First-principles data

VSn3 (P42/mnm) was studied in r2SCAN, where its density equals 7.14 g/cc and its DOS at E_F equals 0.608 per eV per atom.
Within r2SCAN, C6Hf3Pb2Zr6 (P-31m, #162) is found to have a density of 8.97 g/cc, a formation energy ΔE_cp relative to the most competing phases of 71 meV per atom, an E_coh of 7.00 eV atom⁻¹ and a DOS at E_F of 0.29 per eV per atom.
Within r2SCAN, AlCuNi2Pt9Zn3 (Pmmm, #47) is found to have a density of 16.03 g/cc, a formation energy ΔE_cp relative to the most competing phases of 33 meV per atom, an E_coh of 4.97 eV atom⁻¹ and a DOS at E_F of 0.55 per eV per atom.
Ca3O9Sc4 (C2/m, #12) was studied in PBEsol, where its density equals 3.86 g/cc and its formation energy ΔE_cp relative to the most competing phases equals 27 meV per atom.
MnPtSb (F-43m, #216) was studied in r2SCAN, where its density equals 10.28 g/cc, its formation energy ΔE_cp relative to the most competing phases equals -41 meV per atom, its E_coh equals 4.41 eV atom⁻¹ and its DOS at E_F equals 0.30 per eV per atom. In experiments on it, the density is 10.38 g/cm³ (C1b, slowly cooled from 850 C, ordered).
Within r2SCAN, AsCo4Mn2Nb2Sb3 (C2, #5) is found to have a density of 8.10 g/cc, an E_coh of 4.37 eV atom⁻¹ and a DOS at E_F of 0.366 per eV per atom.
actinium phosphide (P6_3/mmc, #194) was studied in r2SCAN, where its density equals 6.85 g/cc and its E_coh equals 5.19 eV atom⁻¹.
AcSe3Si (P2_1/c, #14) was studied in r²SCAN+rVV10, where its density equals 5.94 g/cc, its formation energy ΔE_cp relative to the most competing phases equals -91 meV per atom and its E_coh equals 4.86 eV atom⁻¹.
Be2IPd3 (I4/mmm, #139) was studied in r2SCAN, where its density equals 7.64 g/cc, its formation energy ΔE_cp relative to the most competing phases equals 49 meV per atom, its E_coh equals 4.02 eV atom⁻¹ and its DOS at E_F equals 0.18 per eV per atom.
Within r2SCAN, rocksalt strontium oxide (Fm-3m, #225) is found to have a density of 5.01 g/cc, a formation energy ΔE_cp relative to the most competing phases of -345 meV per atom and an E_coh of 5.29 eV atom⁻¹. Measurements on it find a density of 5.1 g/cm³ (cubic, 298 K) and a cohesive energy of 1002 kJ/mol (heats of formation).
Within r2SCAN, Al2GeMgP4 (I-42m, #121) is found to have a density of 2.68 g/cc, a formation energy ΔE_cp relative to the most competing phases of 9 meV per atom and an E_coh of 3.86 eV atom⁻¹.
Within PBEsol, Cr23Fe2Mo3Zn2 (Amm2, #38) is found to have a density of 8.14 g/cc, a formation energy ΔE_cp relative to the most competing phases of 73 meV per atom and a DOS at E_F of 0.63 per eV per atom.